r2SCAN+rVV10 predicts that I4/m Ti5Se4(110) on P-3m1 La2O2Se(0001) (remark: this method failed a lab check: work of separation) has a work of separation of 1.02 J/m².
r2SCAN+rVV10 with HSE06 band edges gives the P4/nmm BaZrN₂(001)/Fd3̄m CoAl₂O₄(100) interface a valence offset (film less substrate) of 2.10 eV and a conduction offset (film less substrate) of -1.00 eV.
r2SCAN+rVV10 predicts that Fd-3m MgCu2(100) on R-3c AlF3(01-12) (remark: this method failed a lab check: work of separation) has a work of separation of 0.885 J/m².
r2SCAN+rVV10 with HSE06 band edges predicts that P63/mmc Co(10-10) on Fm-3m MnS(100) (remark: this method failed a lab check: a barrier's change between two metals on one substrate) has an electron barrier of 1.02 eV and a hole barrier of 1.80 eV.